Calculated properties

## K3NaCr2O8 [C2/c]
r2SCAN + spin-orbit coupling results
valence spin splitting: 0.00 meV
valence spin splitting coefficient α: 0.00 eV Å
conduction spin splitting: 0.00 meV
conduction spin splitting coefficient α: 0.00 eV Å